r2SCAN-D4/SMD//B3LYP-D4 with 12 explicit outer waters run on [Zn(H2O)6]²⁺ + C4H5NO4²⁻ = [Zn(C4H5NO4)(H2O)3] + 3 H2O (aqueous), ligand, in any protonation state: L-aspartate (remark: the same calculation in ωB97M-V/SMD missed its lab check; the method's mean absolute error on like measurements is 1.9 log units) finished: log10 of the binding constant at 25 °C = 10.4
r2SCAN-D4/SMD//B3LYP-D4 with no outer waters run on reaction [Cd(H2O)7]²⁺ + C2H3N3 ⇌ [Cd(C2H3N3)(H2O)5]²⁺ + 2 H2O in aqueous solution, ligand, in any protonation state: 1,2,4-triazole (remark: the same calculation in ωB97M-V/SMD missed its lab check; the method's mean absolute error on like measurements is 8.8 log units) finished: log10 of the binding constant at 25 °C = 1.0
LC-ωPBE-D3(BJ)/SMD//B3LYP-D4 with no outer waters run on [La(H2O)9]³⁺(aq) + HPO4²⁻(aq) ⇌ [La(HPO4)(H2O)8]⁺(aq) + H2O, ligand, in any protonation state: phosphate (remark: the same calculation in ωB97M-V/SMD missed its lab check; the method's mean absolute error on like measurements is 8.8 log units) finished: log10 of the binding constant at 25 °C = 11.1
r2SCAN-D4/SMD//B3LYP-D4 with 12 explicit outer waters run on [In(H2O)6]^3+ + CHN4^- <=> [In(CHN4)(H2O)5]^2+ + H2O (aqueous), ligand, in any protonation state: tetrazolate (remark: the same calculation in ωB97M-V/SMD missed its lab check; the method's mean absolute error on like measurements is 1.9 log units) finished: log10 of the binding constant at 25 °C = 4.7
ωB97M-V/C-PCM//B3LYP-D4 with no outer waters run on the aqueous equilibrium [Co(H2O)6]²⁺ + C2H4O7P2⁴⁻ ⇌ [Co(C2H4O7P2)(H2O)4]²⁻ + 2 H2O, ligand, in any protonation state: 1-hydroxyethane-1,1-diphosphonate (remark: the same calculation in ωB97M-V/SMD missed its lab check) finished: log10 of the binding constant at 25 °C = 43.0
ωB97M-V/C-PCM//B3LYP-D4 with no outer waters run on [Zn(H2O)6]²⁺ + C2H2O2S²⁻ = [Zn(C2H2O2S)(H2O)4] + 2 H2O (aqueous), ligand, in any protonation state: thioglycolate (remark: the same calculation in ωB97M-V/SMD missed its lab check) finished: log10 of the binding constant at 25 °C = 24.7
LC-ωPBE-D3(BJ)/SMD//B3LYP-D4 with no outer waters run on complexation reaction [Bi(H2O)8]³⁺ + C2O4²⁻ = [Bi(C2O4)(H2O)6]⁺ + 2 H2O in water, ligand, in any protonation state: oxalate (remark: the same calculation in ωB97M-V/SMD missed its lab check; the method's mean absolute error on like measurements is 8.8 log units) finished: log10 of the binding constant at 25 °C = 20.3
r2SCAN-D4/SMD//B3LYP-D4 with 12 explicit outer waters run on [Ga(H2O)6]³⁺(aq) + S2O3²⁻(aq) ⇌ [Ga(S2O3)(H2O)5]⁺(aq) + H2O, ligand, in any protonation state: thiosulfate (remark: the same calculation in ωB97M-V/SMD missed its lab check; the method's mean absolute error on like measurements is 1.9 log units) finished: log10 of the binding constant at 25 °C = 1.0
r2SCAN-D4/SMD//B3LYP-D4 with no outer waters run on aqueous complex formation ([Mn(H2O)6]^2+ + C3H3N2^- = [Mn(C3H4N2)(OH)(H2O)4]^+ + H2O), ligand, in any protonation state: imidazole (remark: the same calculation in ωB97M-V/SMD missed its lab check; the method's mean absolute error on like measurements is 8.8 log units) finished: log10 of the binding constant at 25 °C = 9.4
DLPNO-CCSD(T)/CBS//B3LYP-D4 plus ωB97M-V/SMD solvation with no outer waters run on the aqueous equilibrium [Cu(H2O)4]⁺ + C3H10N2 ⇌ [Cu(C3H10N2)(H2O)]⁺ + 3 H2O, ligand, in any protonation state: 1,3-diaminopropane (remark: the same calculation in ωB97M-V/SMD missed its lab check; the method's mean absolute error on like measurements is 9.5 log units) finished: log10 of the binding constant at 25 °C = 14.8
r2SCAN-D4/SMD//B3LYP-D4 with no outer waters run on [In(H2O)6]^3+ + CH2N5^- <=> [In(CH3N5)(OH)(H2O)4]^2+ + H2O (aqueous), ligand, in any protonation state: 5-aminotetrazolate (remark: the same calculation in ωB97M-V/SMD missed its lab check; the method's mean absolute error on like measurements is 8.8 log units) finished: log10 of the binding constant at 25 °C = 13.5
ωB97M-V/C-PCM//B3LYP-D4 with no outer waters run on the aqueous equilibrium [AuCl2(H2O)2]⁺ + Cl⁻ ⇌ [AuCl3(H2O)] + H2O (remark: the same calculation in ωB97M-V/SMD missed its lab check) finished: log10 of the binding constant at 25 °C = 19.2
PBE0-D3(BJ)/SMD//B3LYP-D4 with no outer waters run on the aqueous equilibrium [Ga(NH3)2(H2O)4]³⁺ + NH3 ⇌ [Ga(NH3)3(H2O)3]³⁺ + H2O (remark: the same calculation in ωB97M-V/SMD missed its lab check; the method's mean absolute error on like measurements is 8.8 log units) finished: log10 of the binding constant at 25 °C = 6.9
r2SCAN-D4/SMD//B3LYP-D4 with no outer waters run on [Mg(H2O)6]²⁺ + C2O4²⁻ = [Mg(C2O4)(H2O)4] + 2 H2O (aqueous), ligand, in any protonation state: oxalate (remark: the same calculation in ωB97M-V/SMD missed its lab check; the method's mean absolute error on like measurements is 8.8 log units) finished: log10 of the binding constant at 25 °C = 11.8
PBE0-D3(BJ)/SMD//B3LYP-D4 with 12 explicit outer waters run on the aqueous equilibrium [Cu(H2O)6]²⁺ + C2H3O3⁻ ⇌ [Cu(C2H3O3)(H2O)4]⁺ + 2 H2O, ligand, in any protonation state: glycolate (remark: the same calculation in ωB97M-V/SMD missed its lab check; the method's mean absolute error on like measurements is 2.2 log units) finished: log10 of the binding constant at 25 °C = 8.3
ωB97M-V/C-PCM//B3LYP-D4 with no outer waters run on aqueous complex formation ([Zn(H2O)6]^2+ + C2H2N3^- = [Zn(C2H2N3)(H2O)5]^+ + H2O), ligand, in any protonation state: 1,2,3-triazole (remark: the same calculation in ωB97M-V/SMD missed its lab check) finished: log10 of the binding constant at 25 °C = 10.9